## InGaZnO$_{4}$ (amorphous, low density, 5.24 g/cm³), in the absence of defects
r²SCAN results
remark: such values missed their lab check; a learned potential made the glass
mean size of the quadrupole coupling C_Q of ¹⁷O (mean over 8 quenched samples): 4.07 MHz
mean size of the quadrupole coupling C_Q of ¹⁷O (lowest of 8 quenched samples): 3.85 MHz
mean size of the quadrupole coupling C_Q of ¹⁷O (highest of 8 quenched samples): 4.26 MHz
scatter (1σ) of the mean size of the quadrupole coupling C_Q of ¹⁷O (over 8 quenched samples): 0.13 MHz
mean size of the quadrupole coupling C_Q of ⁶⁷Zn (mean over 8 quenched samples): 25.6 MHz
mean size of the quadrupole coupling C_Q of ⁶⁷Zn (lowest of 8 quenched samples): 23.0 MHz